DFT results

Ti2WIn (#123), under uniaxial strain of +1% in the [110] direction / r²SCAN / density of states within about 0.2 eV of the Fermi energy: 0.586 states/eV per atom / ⟨v_F⟩: 3.601 10⁵ m/s / E_strained − E_unstrained: 1.103 meV/atom / axial stress under uniaxial loading (tensile positive): 2.052 GPa
ZrTiSe4 (P2/m), -2% uniaxial strain along [010] / optB88-vdW / density of states within about 0.2 eV of the Fermi energy: 0.212 states/eV per atom